Calculated properties

Li/Hf co-substituted wurtzite AlN with cation-site fractions of 8.33% Li and 16.7% Hf (stress-free, one quasi-random Al36Hf8Li4N48 cell) was studied in LDA (remark: not checked against measurements), where its lattice constant a equals 3.191 Å and its lattice constant c equals 4.941 Å.

Within r2SCAN+rVV10, layered hexagonal (held flat) AlN with Zn on 8.33% of the cation sites and Si on 8.33% of the cation sites (clamped to the wurtzite phase's (0001) plane at +3% biaxial strain, one quasi-random Al40Zn4Si4N48 cell) is found to have an effective coordination number of Al of 4.1, a mean bond length of Al of 1.890 Å, an effective coordination number of Zn of 3.9, a mean bond length of Zn of 1.975 Å, an effective coordination number of Si of 4.1 and a mean bond length of Si of 1.799 Å.

Mn(C2H4O7P2)(H2O)4²⁻ (aq) (octahedral, sextet, ligand bound by 2 phosphoryl O, protonated at alcohol O; ligand, in any protonation state: 1-hydroxyethane-1,1-diphosphonate) was studied in B3LYP-D4/C-PCM with no outer waters, where its highest harmonic wavenumber equals 3835 cm-1.

the reaction HCl* + O* → OH* + Cl* on Si-terminated CoSi2(111) was studied in r2SCAN+rVV10//rev-vdW-DF2 (remark: the same calculation in rev-vdW-DF2 missed its lab check), where its activation barrier from the separately adsorbed reactants equals 0.04 eV.

Within ωB97X-D3(BJ), gaseous PCl2(OiPr)⁻ (doublet, anion of: dichloro(isopropoxy)phosphine) is found to have a zero-point energy of 2.749 eV.

An O atom (bonded to 2 Ga and 1 Zn at 1.83 to 2.16 Å) in a-GaZnO (Ga:Zn = 2:1) (defect-free, quenched sample 1) was studied in HSE06 on r2SCAN geometries (remark: such values missed their lab check; a learned potential made the glass), where its quadrupole coupling C_Q of ¹⁷O equals 3.88 MHz.

Within r2SCAN on HSE06 geometries, N on O's site next to interstitial H in monoclinic ZrO2 [P21/c] (charge -1, spin 1/2, on the O site with 3 Zr at a mean 2.09 Å, about C1 symmetry, nucleus: Zr with 7 O at 2.03 to 2.30 Å, 3.97 Å from the atom with the most spin) (remark: not checked against measurements; this charge is never the stable one) is found to have a quadrupole coupling eQVzz/h of ⁹¹Zr of -28.4 MHz.

Within rev-vdW-DF2//r2SCAN+rVV10, the reaction [C2H5S]* + Ru(EtCp)2 → EtCp* + [C2H5S]Ru(EtCp) (Ru(EtCp)2 = bis(ethylcyclopentadienyl)ruthenium) at a full inhibitor layer of ethanethiol (bound by EtSH → C2H5S* + ½ H2; 6.3 per nm²) on clean ruthenium (0001) surface (1.57 nm² cell) (remark: not checked against measurements; a structure isn't fully relaxed; an inhibitor lifts off the surface, over an unknown barrier; from a constrained structure, not a true saddle) is found to have a transition-state energy (relative to the separated reactants) of 5.40 eV and an activation barrier (from the adsorbed state) of 5.98 eV.

the gas-phase dissociative electron attachment e⁻ + CClI2 → CClI⁻ + I was studied in PBE0-D3(BJ)//ωB97X-D3(BJ) (remark: not checked against measurements), where its thermochemical threshold energy at 0 K equals -0.05 eV.

A vacancy on the Sb sublattice of B3 aluminum antimonide (charge +3, no free-carrier scattering, 1e20 defects/cm³, 300 K, relaxation-time approximation) was studied in PBEsol (partly with r2SCAN force constants) + T-matrix and Boltzmann transport (remark: the same calculation in r2SCAN missed its lab check on dopants that give free carriers; the defect's scattering is probably a little low; a lower structure may have been missed; this charge state may not be the stable one), where its phonon frequency (below which 50% of the heat is carried) equals 0.80 THz and its phonon mean free path (below which 50% of the heat is carried) equals 360 nm.

Within r2SCAN-D4/SMD//B3LYP-D4, F⁻-induced Zr–N scission under aqueous conditions in the Zr(OH)3-NH2 cluster model of an oxidized zirconium nitride surface (3 further explicit waters, etchant at 1 mol/L, a path on which the metal first binds the new group) (remark: this method missed its lab check; includes the metal's uptake of water; the metal may hold too few waters) is found to have a Gibbs energy of the reactant complex relative to the separated reactants (25 °C) of -81.1 kJ/mol, a Gibbs energy of the first transition state relative to the separated reactants (Zr-F forms, 25 °C) of -46.6 kJ/mol, a Gibbs energy of the intermediate relative to the separated reactants (with the bond whole and a new group other than water on the metal, 25 °C) of -107.5 kJ/mol, a Gibbs energy of the second transition state relative to the separated reactants (Zr-N breaks, 25 °C) of -73.5 kJ/mol and a Gibbs energy of the product complex relative to the separated reactants (25 °C) of -99.5 kJ/mol.

Within harmonic transition-state theory on RPBE//rev-vdW-DF2, SiHN(CH3)2(a) → SiN(CH3)2(a) + H(a) on CoSi(100)-Co/Si is found to have a log10 of the forward rate constant in s⁻¹ (200 °C) of 10.2, a log10 of the forward rate constant in s⁻¹ (300 °C) of 10.9 and a log10 of the forward rate constant in s⁻¹ (400 °C) of 11.3.

asymmetric Σ33 CSL boundary in bcc Mo with interstitial O, planes (-2 -13 5)/(-3 -3 2), misorientation 33.6° (site ranked 86 of 90 from the most stable by a learned potential, 0.72 solute atoms per nm²) was studied in r²SCAN, where its shortest O-Mo distance equals 1.94 Å, its Bader charge of the O solute equals -1.27 e and its Voronoi volume of the O solute equals 10.1 Å³.

the gas-phase dissociation Ru(EtCp)(dmpd) → Ru(dmpd) + EtCp (dmpd: 2,4-dimethylpentadienyl) was studied in B2GP-PLYP-D3(BJ)//ωB97X-D3(BJ) (remark: not checked against measurements), where its bond dissociation energy at 0 K equals 5.80 eV.

Within LAK on r2SCAN geometries, a Zn atom (bonded to 4 O at 1.86 to 2.00 Å) in glassy InGaZnO4 (defect-free, quenched sample 2) (remark: such values missed their lab check; a learned potential made the glass) is found to have a quadrupole coupling C_Q of ⁶⁷Zn of -22.4 MHz.

Tantalum in an interstitial position in zinc-blende ZnTe (with the pure elements as reservoirs) was studied in rev-vdW-DF2 with HSE06 band edges (remark: a lower state may be missing; not checked against measurements), where its formation energy with Fermi level in mid gap equals 4.33 eV and its most stable charge with Fermi level in mid gap equals 1 e.

Within r2SCAN+rVV10, the reaction Si-H + HF → Si-F + H2 of one molecule with one Si-H bond in H12Si108 model of a-Si:H with 10% H (at one 1.5 Å bond picked as typical, with the attacked Si bonded to H at 1.50, Si at 2.30, Si at 2.30 and Si at 2.36 Å, and the leaving H to 1 Si) (remark: not checked against measurements; a learned potential made the glass; some cells of the glass have a lower form) is found to have an energy of the molecule beside the bond before it reacts (relative to the free gas and the empty glass) of -0.42 eV.

Within GGA-PBEsol, germanium on the gallium site in 3C-gallium phosphide (charge +1) is found to have a distance from Ge to P (the 4 nearest P) of 2.36 Å and a stretching force constant between Ge and P (the 4 nearest P) of 6.8 eV/Å².

Within RPBE on rescaled r2SCAN geometries, an isolated [100] wire in vacuum, 0.82 nm in diameter, of rhodium aluminide [Pm-3m, No. 221] (12 atoms per repeat, as Al6Rh6) is found to have a density of states at the Fermi level of 0.457 states/(eV atom).

Interstitial Cu at the intrinsic stacking fault on (111) in GaAs [F-43m] (charge +1) was studied in r2SCAN (VASP), where its Bader charge of Cu (on the lowest site in the fault) equals 0.2 e, its shortest Cu-As distance (on the lowest site in the fault) equals 2.411 Å, its Bader charge of Cu (far from the fault) equals 0.3 e and its shortest Cu-As distance (far from the fault) equals 2.489 Å.

the aqueous cleavage of the Si-N bond of Si(OH)3-NH2 (a cluster model of silicon nitride) by H2F3⁻ (3 further explicit waters, etchant at 1 mol/L, associative path) was studied in ωB97M-V/C-PCM//B3LYP-D4 (remark: this method missed its lab check; the change with temperature is unreliable; ωB97M-V's Si-N barriers are far below those from measured etch rates), where its log10 of the Eyring rate per bond in s⁻¹ (80 °C, 1 mol/L of etchant) equals 7.9.

Within DD-RSH-CAM, arsenic on the beryllium site in wurtzite beryllium oxide [P63mc, No. 186] is found to have an emission width at 300 K (hole capture at charge 0) of 0.97 eV.

Hf-doped zinc-blende Al0.67Sc0.33N (12.5% of cation sites) with 4.17% compensating cation vacancies (stress-free, one quasi-random Al24Sc16Hf6N48 cell) was studied in GGA-PBEsol (remark: not checked against measurements), where its lattice constant a equals 4.618 Å.

An O atom (bonded to 3 In and 1 Zn; 3.72 Å from the defect) at interstitial H (charge -1; as a hydroxyl; nearest metals In at 2.5 Å, In at 2.8 Å, In at 2.8 Å, In at 3.1 Å and In at 3.4 Å) in a-InZnO (In:Zn = 2:1) was studied in r²SCAN (remark: not checked against measurements; a learned potential made the glass; metals trap two of the electrons, and in HSE06 such forms are almost never as stable as charge +1; includes a lasting rearrangement of the glass; without the cell's charged background, about 0.2 eV higher per unit of positive charge; with the core hole its sign may differ), where its initial-state O 1s binding-energy shift (relative to its element's mean in the defect-free film) equals 0.27 eV and its initial-state O 1s binding-energy shift (relative to the same atom without the defect) equals 0.04 eV.

Ru on Al's site in CuAl2 [I4/mcm] was studied in r²SCAN (remark: not checked against measurements), where its formation energy relative to that of Ru's most stable site (extreme Cu-rich limit, where a native defect costs no energy) equals 0.38 eV, its formation energy relative to that of Ru's most stable site (extreme Al-rich limit, where a native defect costs no energy) equals 1.71 eV and its formation energy relative to that of Ru's most stable site (chemical potentials midway between their two extremes) equals 1.05 eV.

Within r2SCAN + Boltzmann transport with a constant mean free path, CrB-type ZrPd (r2SCAN structure, axes a < c < b) (remark: this method missed its lab check; the lattice has imaginary phonons at 295 K in one or more functionals) is found to have an apparent carrier density from the size of the mean Hall coefficient at 295 K of 2.93 ×10²² cm⁻³ and a Hall mobility at 295 K per nm of mean free path of 1.20 cm²/(V s).

Within r2SCAN+rVV10, a free-standing (110) film of 10 cation layers cut from zinc blende (F-43m) AlN (indexed on a 4.4 × 4.4 × 4.4 Å cell, bare) (remark: not checked against measurements) is found to have an effective coordination number in cation layer 1 (counted from the surface, mean of both faces) of 3.0, an effective coordination number in cation layer 2 (counted from the surface, mean of both faces) of 4.0, an effective coordination number in cation layer 3 (counted from the surface, mean of both faces) of 4.0, an effective coordination number in cation layer 4 (counted from the surface, mean of both faces) of 4.0 and an effective coordination number in cation layer 5 (counted from the surface, mean of both faces) of 4.0.

electron-impact ion-pair formation from gas-phase CF3OCF=CF2 giving CF3OCCF2⁺ and F⁻ (parent molecule: perfluoro(methyl vinyl ether)) was studied in r2SCAN-D4//ωB97X-D3(BJ) (remark: not checked against measurements), where its thermochemical threshold energy at 0 K equals 10.71 eV.

Platinum diffusing by the vacancy mechanism in dititanium nitride [P42/mnm, No. 136] (on Ti's site, paired with a vacancy of Ti) was studied in r²SCAN, where its magnetic moment of Pt (at the transition state) equals 0.0 μB, its relaxation volume (at the transition state) equals -0.5 Å³, its shortest Pt-N distance (at the transition state) equals 2.09 Å and its shortest Pt-Ti distance (at the transition state) equals 2.66 Å.

Within r²SCAN, fcc Rh symmetric tilt Σ5 (310)/[001] GB with P solute (one solute atom per 0.91 nm²) (remark: this method missed its lab check) is found to have a segregation energy from a substitutional site in bulk Rh (negative if bound) (most stable site) of -1.80 eV.

Within GGA-PBEsol, an unsupported 3.05-nm-thick nanosheet with (110) faces, made of platinum [Fm-3m, No. 225] (22 atomic layers, 300 K, current along [1-10]) (remark: not checked against measurements) is found to have a ballistic conductance per width (Fermi level shifted by -0.2 eV) of 70.8 G₀/nm, a ballistic conductance per width (Fermi level shifted by -0.1 eV) of 76.2 G₀/nm, a ballistic conductance per width (Fermi level shifted by +0.1 eV) of 65.6 G₀/nm and a ballistic conductance per width (Fermi level shifted by +0.2 eV) of 55.0 G₀/nm.

the isolated neutral S–Ar diatomic system (lowest electronic state found, relative to the separate atoms) was studied in scalar-relativistic PBE0 (remark: not checked against measurements), where its interaction energy (1 Å apart) equals 81.96 eV, its interaction energy (1.1 Å apart) equals 51.91 eV, its interaction energy (1.2 Å apart) equals 32.78 eV, its interaction energy (1.3 Å apart) equals 20.73 eV, its interaction energy (1.4 Å apart) equals 13.17 eV and its interaction energy (1.5 Å apart) equals 8.440 eV.